Simulation summary

crystal & theory & remark & result \\
\hline
junction between In$_{0.3125}$Ga$_{0.6875}$As$_{0.6875}$P$_{0.3125}$ and AlGaAs (Al fraction 0.4375) on GaAs(001) & HSE06 + spin-orbit coupling & - & electron barrier from In$_{0.3125}$Ga$_{0.6875}$As$_{0.6875}$P$_{0.3125}$ into Al$_{0.4375}$Ga$_{0.5625}$As 0.456 eV; hole barrier from In$_{0.3125}$Ga$_{0.6875}$As$_{0.6875}$P$_{0.3125}$ into Al$_{0.4375}$Ga$_{0.5625}$As 0.215 eV; calculated band gap E$_g$ of In$_{0.3125}$Ga$_{0.6875}$As$_{0.6875}$P$_{0.3125}$ 1.24 eV; calculated band gap E$_g$ of Al$_{0.4375}$Ga$_{0.5625}$As 1.92 eV \\
TiSi3 on amorphous ZrO2 & r2SCAN with HSE06 band edges & a learned potential made the glass; doubtful & p-SBH 3.88 eV \\
yttrium phosphate (100)/terbium vanadate (100) interface & r2SCAN+rVV10 with HSE06 band edges & 4f levels left out & hole barrier from YPO$_4$ into TbVO$_4$ 0.0103 eV; electron barrier from TbVO$_4$ into YPO$_4$ 3.43 eV \\
cadmium fluoride (110)/zinc fluoride (100) interface, coincidence cell 3 & r2SCAN+rVV10 & - & ideal work of separation (W$_{sep}$) 0.797 J/m2; d$_{min}$ (film–substrate) 2.01 angstrom; interface dipole Δ -2.35 eV \\